We ran r²SCAN ΔSCF on r²SCAN+rVV10 geometries on a surface Al atom (bonded to 5 O, and to O of the adsorbate; 1.8 Å below the adsorbate-free surface's top heavy atom) beside intact adsorbed 2,2,6,6-tetramethyl-3,5-heptanedione (enol) on amorphous Al₂O₃ bearing 7.2 OH groups per square nanometer (coverage 0.45 per nm²) (remark: its lab check passed, but had no case like this; one small patch, and a learned potential made the glass; the surface is metastable, as it has a lower form) and found that its Al 2p3/2 core-level shift with respect to the substrate line is 0.84 eV, its initial-state contribution to the substrate-referenced aluminum 2p3/2 binding-energy shift is 0.73 eV and its screening component of the substrate-referenced aluminum 2p3/2 binding-energy shift is 0.11 eV.
We ran HSE06 ΔSCF on r²SCAN+rVV10 geometries on an Al atom (bonded to 3 C, and to O of the surface) of intact adsorbed AlMe3 on AlN(101̄0) with coadsorbed OH and H, one on each first-layer Al and N atom, respectively (coverage 1.08 per nm²) (remark: its lab check passed, but had no case like this; the surface is metastable, as it has a lower form) and found that its Al 2p3/2 core-level shift with respect to the substrate line is -1.47 eV.